Calculated properties

Task: estimate the hybrid DFT (HSE06) result for a Ga atom occupying a Sn lattice site next to a Ta atom occupying a Sn lattice site in rutile tin(IV) oxide (P4₂/mnm, No. 136) (charge +1, spin 1/2, about Cs symmetry, nucleus: Sn with 6 O at 2.06 to 2.07 Å, 4.66 Å from the atom with the most spin) (remark: the isotropic part lacks core polarization).
Answer: principal ¹¹⁹Sn hyperfine value (smallest in size) 13.1 MHz, principal ¹¹⁹Sn hyperfine value (middle in size) 13.2 MHz and principal ¹¹⁹Sn hyperfine value (largest in size) 14.3 MHz